Crystal	Space group	Theory	Result	lab value
scheelite-type PbWO4	I41/a	HSE06+D3	calculated minimum direct band gap 4.54 eV; ρ 8.56 g/cm3; energy relative to competing phases -77 meV per atom	band gap = 3.9 eV (scheelite), density = 8.28 g/cm³ (tetragonal)
SrOsO5	P21/c	HSE	calculated minimum direct band gap 2.59 eV	-
TlCuSc$_2$Se$_4$	R3m	HSE	calculated minimum direct band gap 2.16 eV	-
NaIO$_3$	Pnma	HSE	calculated minimum direct band gap 5.31 eV	-
BiBO$_3$	Pnma	HSE	calculated minimum direct band gap 4.92 eV	-
pyrochlore Hg$_2$Ta$_2$O$_7$	-	HSE	calculated minimum direct band gap 2.74 eV	-
Ca$_2$CeO$_4$	Pbam	HSE	calculated minimum direct band gap 4.17 eV	-
YI$_3$	R$\bar{3}$	HSE	calculated minimum direct band gap 3.99 eV	-